Calculated properties

Q: What does HISS give for a (110)-oriented surface of Pb4SnS5 [I4/m, #87] (19.7 Å film)?
A: The conduction band minimum below the vacuum level is 3.39 eV.

Q: What does HSE06 give for a (10-10)-oriented surface of Rb2LiCrI6 [P-3m1, #164] (6.8 Å film)?
A: The conduction band minimum below the vacuum level is 3.81 eV.

Q: What does HISS give for a (11-20)-oriented surface of FrRuF6 [R-3m, #166] (12.2 Å film)?
A: The conduction band minimum below the vacuum level is 5.82 eV.

Q: What does PBEsol give for a (001)-oriented surface of Mg2GeSi2O8 [C2/m, #12] (15.2 Å film)?
A: The conduction band minimum below the vacuum level is 4.18 eV.

Task: estimate the HSEsol result for a (11-20)-oriented surface of NaICl2 [P63/mmc, #194] (10.9 Å film).
Answer: conduction band minimum below the vacuum level 3.95 eV

Q: What does r2SCAN give for a (100)-oriented surface of lanthanum vanadate (LaVO4) [P4/nbm, #125] (11.5 Å film)?
A: The conduction band minimum below the vacuum level is 4.03 eV.

Task: estimate the HSE06 result for a (010)-oriented surface of double perovskite Sr2CeIrO6 (5.8 Å film).
Answer: conduction band minimum below the vacuum level 3.11 eV

Task: estimate the r2SCAN result for a (110)-oriented surface of wolframite-type iron(II) molybdate (3.6 Å film).
Answer: conduction band minimum below the vacuum level 5.23 eV